Simulation summary

## non-crystalline Ga-Zn oxide of metal composition Ga:Zn = 5:1, O atom (bonded to 3 Ga; 3.63 Å from the defect) at interstitial H (charge -1; as a hydroxyl; nearest metals Ga at 2.6 Å, Zn at 2.7 Å, Ga at 3.1 Å, Ga at 3.2 Å and Ga at 3.3 Å)
r²SCAN results
remark: such values missed their lab check; a learned potential made the glass; metals trap two of the electrons, and in HSE06 such forms are almost never as stable as charge +1; includes a lasting rearrangement of the glass
electric quadrupole coupling constant C_Q of the O-17 nucleus: 6.29 MHz
quadrupolar asymmetry parameter ηQ: 0.42

## amorphous InGaZnO_x (In/Ga/Zn molar ratio 2/1/3), O atom (bonded to 2 In and 2 Zn at 1.98 to 2.21 Å), no defects, quench #1
LAK on r2SCAN geometries results
remark: such values missed their lab check; a learned potential made the glass
electric quadrupole coupling constant C_Q of the O-17 nucleus: 2.18 MHz

## amorphous InGaZnO4 (cooled at 270 K/ps), O atom (bonded to 1 In, 1 Ga and 2 Zn; 3.48 Å from the defect) at interstitial H (charge -1; as a hydroxyl; nearest metals Zn at 2.4 Å, Zn at 2.5 Å, Ga at 2.5 Å, Zn at 2.9 Å and Zn at 3.1 Å)
HSE06 on r2SCAN geometries results
remark: such values missed their lab check; a learned potential made the glass; metals trap two of the electrons, and in HSE06 such forms are almost never as stable as charge +1
electric quadrupole coupling constant C_Q of the O-17 nucleus: -2.39 MHz

## amorphous InGaZnO_x (In/Ga/Zn molar ratio 4/1/1), O atom (bonded to 3 In and 1 Ga at 1.92 to 2.35 Å), no defects, quench #4
r²SCAN results
remark: such values missed their lab check; a learned potential made the glass; the sign means little, as η is near 1
electric quadrupole coupling constant C_Q of the O-17 nucleus: 3.23 MHz
quadrupolar asymmetry parameter ηQ: 0.98

## amorphous In-Ga-Zn oxide (In:Ga:Zn = 1:1:4), O atom (bonded to 1 Ga and 2 Zn; to 1 Ga and 3 Zn without the defect; 2.69 Å from the defect) at an O vacancy holding one H (charge +1; as H on metal; the missing O was bonded to 1 In, 1 Ga and 2 Zn; nearest metals Ga at 1.9 Å, Zn at 2.0 Å, In at 2.5 Å, Zn at 2.6 Å and Zn at 3.3 Å)
LAK on r2SCAN geometries results
remark: such values missed their lab check; a learned potential made the glass; the sign means little, as η is near 1
electric quadrupole coupling constant C_Q of the O-17 nucleus: -1.80 MHz

## amorphous InGaZnO_x (In/Ga/Zn molar ratio 3/1/1), O atom (bonded to 3 In and 1 Zn; 3.37 Å from the defect) at an O vacancy holding one H (charge +1; as H on metal; the missing O was bonded to 1 In and 3 Zn; nearest metals In at 2.0 Å, Zn at 2.1 Å, Zn at 2.2 Å, Zn at 2.7 Å and Zn at 3.2 Å)
r²SCAN results
remark: such values missed their lab check; a learned potential made the glass
electric quadrupole coupling constant C_Q of the O-17 nucleus: 2.55 MHz
quadrupolar asymmetry parameter ηQ: 0.49

## amorphous InGaZnO_x (In/Ga/Zn molar ratio 1/1/2), O atom (bonded to 1 In, 1 Ga and 1 Zn at 1.84 to 2.25 Å), no defects, quench #4
r²SCAN results
remark: such values missed their lab check; a learned potential made the glass
electric quadrupole coupling constant C_Q of the O-17 nucleus: 3.71 MHz
quadrupolar asymmetry parameter ηQ: 0.79

## amorphous InGaZnO_x (In/Ga/Zn molar ratio 10/1/1), O atom (bonded to 4 In at 2.13 to 2.25 Å), no defects, quench #1
HSE06 on r2SCAN geometries results
remark: such values missed their lab check; a learned potential made the glass; the sign means little, as η is near 1
electric quadrupole coupling constant C_Q of the O-17 nucleus: 2.79 MHz

## amorphous In-Ga-Zn oxide (In:Ga:Zn = 2:1:2), O atom (bonded to 2 In, 1 Ga and 1 Zn; 3.22 Å from the defect) at an O vacancy holding one H (charge -1; as H on metal; the missing O was bonded to 3 In and 1 Ga; nearest metals Ga at 1.6 Å, In at 2.2 Å, In at 2.4 Å, In at 2.5 Å and Ga at 3.4 Å)
HSE06 on r2SCAN geometries results
remark: such values missed their lab check; a learned potential made the glass; the structure isn't a minimum in HSE06; it may ionize in a larger cell; metals trap two of the electrons, and in HSE06 such forms are almost never as stable as charge +1
electric quadrupole coupling constant C_Q of the O-17 nucleus: 2.30 MHz

## non-crystalline In2O3, O atom (bonded to 4 In at 2.12 to 2.40 Å), no defects, quench #4
LAK on r2SCAN geometries results
remark: such values missed their lab check; a learned potential made the glass
electric quadrupole coupling constant C_Q of the O-17 nucleus: 3.28 MHz

## amorphous InGaZnO_x (In/Ga/Zn molar ratio 1/2/1), O atom (bonded to 2 Ga and 1 Zn; to 1 In, 2 Ga and 1 Zn without the defect; 2.02 Å from the defect) at interstitial H (charge -1; as a hydroxyl; nearest metals Ga at 2.4 Å, Zn at 2.5 Å, Zn at 2.5 Å, In at 2.6 Å and Ga at 2.8 Å)
r²SCAN results
remark: such values missed their lab check; a learned potential made the glass; metals trap two of the electrons, and in HSE06 such forms are almost never as stable as charge +1
electric quadrupole coupling constant C_Q of the O-17 nucleus: 3.50 MHz
quadrupolar asymmetry parameter ηQ: 0.77

## non-crystalline In-Ga oxide of metal composition In:Ga = 3:1, O atom (bonded to 4 In at 2.12 to 2.25 Å), no defects, quench #1
r2SCAN with semicore states results
remark: such values missed their lab check; a learned potential made the glass
electric quadrupole coupling constant C_Q of the O-17 nucleus: 1.52 MHz

## amorphous InGaZnO_x (In/Ga/Zn molar ratio 1/4/1), O atom (bonded to 1 In and 2 Ga at 1.83 to 2.27 Å), no defects, quench #1
r2SCAN with semicore states results
remark: such values missed their lab check; a learned potential made the glass
electric quadrupole coupling constant C_Q of the O-17 nucleus: 5.13 MHz

## non-crystalline In-Zn oxide of metal composition In:Zn = 1:1, O atom (bonded to 3 In and 1 Zn; 3.76 Å from the defect) at interstitial H (charge -1; as H on metal; nearest metals In at 1.8 Å, Zn at 2.3 Å, Zn at 2.6 Å, Zn at 2.7 Å and In at 3.2 Å)
LAK on r2SCAN geometries results
remark: such values missed their lab check; a learned potential made the glass; usually not the lowest form at this charge
electric quadrupole coupling constant C_Q of the O-17 nucleus: 3.61 MHz

## non-crystalline In-Ga oxide of metal composition In:Ga = 1:5, O atom (bonded to 1 In and 2 Ga; 2.83 Å from the defect) at an O vacancy holding one H (charge +1; as H on metal; the missing O was bonded to 3 Ga; nearest metals Ga at 1.8 Å, Ga at 2.2 Å, Ga at 2.3 Å, Ga at 2.8 Å and Ga at 3.4 Å)
r²SCAN results
remark: such values missed their lab check; a learned potential made the glass; the sign means little, as η is near 1
electric quadrupole coupling constant C_Q of the O-17 nucleus: 5.67 MHz
quadrupolar asymmetry parameter ηQ: 0.95

## amorphous InGaZnO_x (In/Ga/Zn molar ratio 5/1/6), O atom (neighbours Ga at 1.86 Å (which has 4 O), Zn at 1.99 Å (4 O), Zn at 2.00 Å (5 O), In at 2.42 Å (6 O); 2.08 Å from the defect) at an O vacancy (charge +2; the missing O was bonded to 2 In and 2 Zn; nearest metals Zn at 2.3 Å, In at 2.4 Å, Zn at 2.5 Å, In at 2.6 Å and Zn at 3.0 Å)
LAK on r2SCAN geometries results
remark: such values missed their lab check; a learned potential made the glass; the sign means little, as η is near 1
electric quadrupole coupling constant C_Q of the O-17 nucleus: 0.99 MHz
quadrupolar asymmetry parameter ηQ: 0.99

## amorphous InGaZnO_x (In/Ga/Zn molar ratio 2/1/1), O atom (bonded to 4 In; 3.99 Å from the defect) at an O vacancy (charge 0; the missing O was bonded to 3 In and 1 Zn; nearest metals Zn at 1.7 Å, In at 2.1 Å, In at 2.1 Å, In at 2.6 Å and In at 3.5 Å)
HSE06 on r2SCAN geometries results
remark: such values missed their lab check; a learned potential made the glass
electric quadrupole coupling constant C_Q of the O-17 nucleus: 3.36 MHz

## non-crystalline Ga-Zn oxide of metal composition Ga:Zn = 1:1, O atom (bonded to 1 Ga and 3 Zn at 1.89 to 2.18 Å), no defects, quench #1
r2SCAN with semicore states results
remark: such values missed their lab check; a learned potential made the glass
electric quadrupole coupling constant C_Q of the O-17 nucleus: 3.66 MHz

## non-crystalline Ga-Zn oxide of metal composition Ga:Zn = 1:5, O atom (bonded to 1 Ga and 3 Zn; 3.22 Å from the defect) at interstitial H (charge +1; as a hydroxyl; nearest metals Zn at 2.4 Å, Zn at 2.5 Å, Zn at 2.5 Å, Zn at 2.6 Å and Zn at 2.6 Å)
r²SCAN results
remark: such values missed their lab check; a learned potential made the glass; the sign means little, as η is near 1
electric quadrupole coupling constant C_Q of the O-17 nucleus: -2.02 MHz
quadrupolar asymmetry parameter ηQ: 0.96

## non-crystalline In-Zn oxide of metal composition In:Zn = 1:3, O atom (bonded to 4 Zn; 2.57 Å from the defect) at interstitial H (charge -1; as a hydroxyl; nearest metals Zn at 2.3 Å, Zn at 2.5 Å, Zn at 2.6 Å, In at 2.7 Å and Zn at 3.0 Å)
HSE06 on r2SCAN geometries results
remark: such values missed their lab check; a learned potential made the glass; it may ionize in a larger cell; metals trap two of the electrons, and in HSE06 such forms are almost never as stable as charge +1
electric quadrupole coupling constant C_Q of the O-17 nucleus: -3.01 MHz

## amorphous InGaZnO_x (In/Ga/Zn molar ratio 5/1/3), O atom (neighbours In at 2.06 Å (which has 6 O), In at 2.08 Å (5 O), In at 2.09 Å (5 O), In at 2.46 Å (6 O); 3.97 Å from the defect) at interstitial H (charge -1; as H on metal; nearest metals In at 1.8 Å, In at 2.1 Å, Zn at 2.3 Å, In at 3.2 Å and In at 3.3 Å)
HSE06 on r2SCAN geometries results
remark: such values missed their lab check; a learned potential made the glass; usually not the lowest form at this charge; includes a lasting rearrangement of the glass
electric quadrupole coupling constant C_Q of the O-17 nucleus: 3.79 MHz
quadrupolar asymmetry parameter ηQ: 0.30

## amorphous InGaZnO_x (In/Ga/Zn molar ratio 4/2/3), O atom (bonded to 3 In at 2.09 to 2.12 Å), no defects, quench #1
r²SCAN results
remark: such values missed their lab check; a learned potential made the glass; the sign means little, as η is near 1
electric quadrupole coupling constant C_Q of the O-17 nucleus: -4.11 MHz
quadrupolar asymmetry parameter ηQ: 0.96

## non-crystalline In-Zn oxide of metal composition In:Zn = 1:2, O atom (bonded to 2 In and 2 Zn; 3.23 Å from the defect) at an O vacancy (charge 0; the missing O was bonded to 4 In; nearest metals In at 1.7 Å, In at 1.8 Å, In at 2.5 Å, Zn at 2.9 Å and In at 2.9 Å)
r²SCAN results
remark: such values missed their lab check; a learned potential made the glass; includes a lasting rearrangement of the glass
electric quadrupole coupling constant C_Q of the O-17 nucleus: 2.11 MHz
quadrupolar asymmetry parameter ηQ: 0.50

## amorphous In-Zn oxide (In:Zn = 5:1), O atom (bonded to 3 In; 3.91 Å from the defect) at interstitial H (charge -1; as a hydroxyl; nearest metals Zn at 2.4 Å, Zn at 2.5 Å, In at 2.7 Å, In at 2.7 Å and In at 3.5 Å)
HSE06 on r2SCAN geometries results
remark: such values missed their lab check; a learned potential made the glass; it may ionize in a larger cell; metals trap two of the electrons, and in HSE06 such forms are almost never as stable as charge +1; includes a lasting rearrangement of the glass
electric quadrupole coupling constant C_Q of the O-17 nucleus: 6.11 MHz